gas-phase reaction NbF5(NCMe) → NbF5 + MeCN, NCMe: acetonitrile | a collision-limit estimate on r2SCAN-D4//PBE0-D3(BJ) (remark: not checked against measurements) | upper-bound log10 k(p→∞) at 200 °C, with k in s⁻¹ 8.9 | upper-bound log10 k(p→∞) at 300 °C, with k in s⁻¹ 10.4 | upper-bound log10 k(p→∞) at 400 °C, with k in s⁻¹ 11.4
gas-phase reaction NbF4(OtBu) → NbF4 + OtBu | a collision-limit estimate on r2SCAN-D4//PBE0-D3(BJ) (remark: not checked against measurements) | upper-bound log10 k(p→∞) at 200 °C, with k in s⁻¹ -24.6 | upper-bound log10 k(p→∞) at 300 °C, with k in s⁻¹ -16.8 | upper-bound log10 k(p→∞) at 400 °C, with k in s⁻¹ -11.4
gas-phase reaction SnMe(NH2)3 → SnMe(NH2)2 + NH2 | a collision-limit estimate on ωB97M(2)//PBE0-D3(BJ) (remark: not checked against measurements) | upper-bound log10 k(p→∞) at 200 °C, with k in s⁻¹ -16.5 | upper-bound log10 k(p→∞) at 300 °C, with k in s⁻¹ -10.4 | upper-bound log10 k(p→∞) at 400 °C, with k in s⁻¹ -6.1
the gas-phase reaction ZnCl2(NMe3) → ZnCl2 + NMe3 | a collision-limit estimate on ωB97M(2)//PBE0-D3(BJ) (remark: not checked against measurements) | upper-bound log10 k(p→∞) at 200 °C, with k in s⁻¹ 5.1 | upper-bound log10 k(p→∞) at 300 °C, with k in s⁻¹ 7.1 | upper-bound log10 k(p→∞) at 400 °C, with k in s⁻¹ 8.6
gas-phase reaction AlF(OH)2 → Al(OH)2 + F | a collision-limit estimate on ωB97M(2)//PBE0-D3(BJ) (remark: not checked against measurements) | upper-bound log10 k(p→∞) at 200 °C, with k in s⁻¹ -54.5 | upper-bound log10 k(p→∞) at 300 °C, with k in s⁻¹ -42.1 | upper-bound log10 k(p→∞) at 400 °C, with k in s⁻¹ -33.3
gas-phase reaction VF3 → VF2 + F | a collision-limit estimate on ωB97M-V//PBE0-D3(BJ) (remark: not checked against measurements) | upper-bound log10 k(p→∞) at 200 °C, with k in s⁻¹ -38.8 | upper-bound log10 k(p→∞) at 300 °C, with k in s⁻¹ -29.2 | upper-bound log10 k(p→∞) at 400 °C, with k in s⁻¹ -22.5
gas-phase reaction MoCl4(PMe3)2 → MoCl4(PMe3) + PMe3 | a collision-limit estimate on ωB97M-V//PBE0-D3(BJ) (remark: not checked against measurements) | upper-bound log10 k(p→∞) at 200 °C, with k in s⁻¹ 3.9 | upper-bound log10 k(p→∞) at 300 °C, with k in s⁻¹ 6.3 | upper-bound log10 k(p→∞) at 400 °C, with k in s⁻¹ 8.0
gas-phase reaction HfCp(NEt2)3 → HfCp(NEt2)2 + NEt2 | a collision-limit estimate on ωB97M-V//PBE0-D3(BJ) (remark: not checked against measurements) | upper-bound log10 k(p→∞) at 200 °C, with k in s⁻¹ -19.8 | upper-bound log10 k(p→∞) at 300 °C, with k in s⁻¹ -12.7 | upper-bound log10 k(p→∞) at 400 °C, with k in s⁻¹ -7.7
the gas-phase reaction WF5(NH2) → WF5 + NH2 | a collision-limit estimate on ωB97M(2)//PBE0-D3(BJ) (remark: not checked against measurements) | upper-bound log10 k(p→∞) at 200 °C, with k in s⁻¹ -17.7 | upper-bound log10 k(p→∞) at 300 °C, with k in s⁻¹ -11.3 | upper-bound log10 k(p→∞) at 400 °C, with k in s⁻¹ -6.8
gas-phase reaction Pt(CO)3(PMe3) → Pt(CO)3 + PMe3 | a collision-limit estimate on ωB97M-V//PBE0-D3(BJ) (remark: not checked against measurements) | upper-bound log10 k(p→∞) at 200 °C, with k in s⁻¹ 6.8 | upper-bound log10 k(p→∞) at 300 °C, with k in s⁻¹ 8.9 | upper-bound log10 k(p→∞) at 400 °C, with k in s⁻¹ 10.3
the gas-phase reaction Co(dmp)3 → Co(dmp)2 + dmp, dmp: 3-dimethylaminopropyl | a collision-limit estimate on ωB97M(2)//PBE0-D3(BJ) (remark: not checked against measurements; far from the other functionals; a ground state's spin is unsure) | upper-bound log10 k(p→∞) at 200 °C, with k in s⁻¹ 0.6 | upper-bound log10 k(p→∞) at 300 °C, with k in s⁻¹ 4.4 | upper-bound log10 k(p→∞) at 400 °C, with k in s⁻¹ 7.1
gas-phase reaction SiMe3(SiH3) → SiMe3 + SiH3 | a collision-limit estimate on CCSD(T)//PBE0-D3(BJ) (remark: not checked against measurements) | upper-bound log10 k(p→∞) at 200 °C, with k in s⁻¹ -17.5 | upper-bound log10 k(p→∞) at 300 °C, with k in s⁻¹ -11.3 | upper-bound log10 k(p→∞) at 400 °C, with k in s⁻¹ -6.9
the gas-phase reaction TaCl(NH2)4 → Ta(NH2)4 + Cl | a collision-limit estimate on r2SCAN-D4//PBE0-D3(BJ) (remark: not checked against measurements) | upper-bound log10 k(p→∞) at 200 °C, with k in s⁻¹ -31.8 | upper-bound log10 k(p→∞) at 300 °C, with k in s⁻¹ -23.3 | upper-bound log10 k(p→∞) at 400 °C, with k in s⁻¹ -17.3
gas-phase reaction [Mg(NEtMe)2]2 → 2 Mg(NEtMe)2 | a collision-limit estimate on r2SCAN-D4//PBE0-D3(BJ) (remark: not checked against measurements) | upper-bound log10 k(p→∞) at 200 °C, with k in s⁻¹ -6.9 | upper-bound log10 k(p→∞) at 300 °C, with k in s⁻¹ -2.1 | upper-bound log10 k(p→∞) at 400 °C, with k in s⁻¹ 1.2
gas-phase reaction Bi(OEt)3 → Bi(OEt)2 + OEt | a collision-limit estimate on ωB97M(2)//PBE0-D3(BJ) (remark: not checked against measurements) | upper-bound log10 k(p→∞) at 200 °C, with k in s⁻¹ -11.0 | upper-bound log10 k(p→∞) at 300 °C, with k in s⁻¹ -5.6 | upper-bound log10 k(p→∞) at 400 °C, with k in s⁻¹ -1.8
gas-phase reaction Pd(CO)4 → Pd(CO)3 + CO | a collision-limit estimate on PBE0-D3(BJ) (remark: not checked against measurements) | upper-bound log10 k(p→∞) at 200 °C, with k in s⁻¹ 12.7
gas-phase reaction NbMeCl4 → NbCl4 + Me | a collision-limit estimate on ωB97M-V//PBE0-D3(BJ) (remark: not checked against measurements) | upper-bound log10 k(p→∞) at 200 °C, with k in s⁻¹ 1.1 | upper-bound log10 k(p→∞) at 300 °C, with k in s⁻¹ 4.0 | upper-bound log10 k(p→∞) at 400 °C, with k in s⁻¹ 6.1
gas-phase reaction Cu(EtCp) → Cu + EtCp | a collision-limit estimate on ωB97M(2)//PBE0-D3(BJ) (remark: not checked against measurements) | upper-bound log10 k(p→∞) at 200 °C, with k in s⁻¹ -9.9 | upper-bound log10 k(p→∞) at 300 °C, with k in s⁻¹ -5.3 | upper-bound log10 k(p→∞) at 400 °C, with k in s⁻¹ -2.0
gas-phase reaction BCl3(SMe2) → BCl3 + Me2S | a collision-limit estimate on ωB97M-V//PBE0-D3(BJ) (remark: not checked against measurements) | upper-bound log10 k(p→∞) at 200 °C, with k in s⁻¹ 11.2 | upper-bound log10 k(p→∞) at 300 °C, with k in s⁻¹ 12.4
the gas-phase reaction YCp2(NHMe) → YCp2 + NHMe | a collision-limit estimate on PBE0-D3(BJ) (remark: not checked against measurements) | upper-bound log10 k(p→∞) at 200 °C, with k in s⁻¹ -21.4 | upper-bound log10 k(p→∞) at 300 °C, with k in s⁻¹ -14.3 | upper-bound log10 k(p→∞) at 400 °C, with k in s⁻¹ -9.3
gas-phase reaction Pb(NEtMe)2 → Pb(NEtMe) + NEtMe | a collision-limit estimate on r2SCAN-D4//PBE0-D3(BJ) (remark: not checked against measurements) | upper-bound log10 k(p→∞) at 200 °C, with k in s⁻¹ 1.2 | upper-bound log10 k(p→∞) at 300 °C, with k in s⁻¹ 4.5 | upper-bound log10 k(p→∞) at 400 °C, with k in s⁻¹ 6.8
the gas-phase reaction Si(NMe2)3(OiPr) → Si(NMe2)3 + OiPr | a collision-limit estimate on ωB97M-V//PBE0-D3(BJ) (remark: not checked against measurements) | upper-bound log10 k(p→∞) at 200 °C, with k in s⁻¹ -36.4 | upper-bound log10 k(p→∞) at 300 °C, with k in s⁻¹ -26.4 | upper-bound log10 k(p→∞) at 400 °C, with k in s⁻¹ -19.3
gas-phase reaction Cu(hfac)2(py) → Cu(hfac)2 + pyridine, hfac: hexafluoroacetylacetonato, py: pyridine | a collision-limit estimate on PBE0-D3(BJ) (remark: not checked against measurements) | upper-bound log10 k(p→∞) at 200 °C, with k in s⁻¹ 10.0 | upper-bound log10 k(p→∞) at 300 °C, with k in s⁻¹ 11.5 | upper-bound log10 k(p→∞) at 400 °C, with k in s⁻¹ 12.4
the gas-phase reaction YCp2(NH2) → YCp2 + NH2 | a collision-limit estimate on ωB97M(2)//PBE0-D3(BJ) (remark: not checked against measurements) | upper-bound log10 k(p→∞) at 200 °C, with k in s⁻¹ -27.5 | upper-bound log10 k(p→∞) at 300 °C, with k in s⁻¹ -19.5 | upper-bound log10 k(p→∞) at 400 °C, with k in s⁻¹ -13.9